Simulation summary

formula; system; method; remark; highest occupied level of the slab (after the step, with any gaseous product gone, relative to vacuum) [eV]; lowest unoccupied level of the slab (after the step, with any gaseous product gone, relative to vacuum) [eV]; change in the cell's outward dipole (after the step, with any gaseous product gone, from the surface before the step) [e Å]
dried amorphous SiO2, with strained, exposed Si and 1.4 free OH per nm²; reaction O-H* + SiH3(NiPr2) → O-SiH3* + HNiPr2 (first ligand exchange), 1.45 nm² cell; r²SCAN+rVV10; one patch of a glass that a learned potential made; -7.93; -2.14; 0.03